DFT results

interstitial H near the interface of Si0.75Ge0.25 strained to Si(001) (d = 1.3 Å into Si from interface 1, 2-fold Si coordination for q = +1, 1-fold for q = -1) was studied in hybrid DFT (HSE06) (remark: one site in one model; this method missed its lab check), where its E(+1/-1) − EV, with EV of Si0.75Ge0.25 equals 0.52 eV, its (+1/-1) charge transition level below the CBM of Si0.75Ge0.25 equals 0.39 eV, its ε(+1/-1) − E_VBM, Si equals 0.78 eV and its trap depth below the Si conduction band, +1/-1 transition equals 0.34 eV.